Calculated properties

DFT-PBEsol predicts that YSc$_2$Al$_3$N$_6$ [Cm] has a total (electronic + ionic) dielectric constant of 11.6.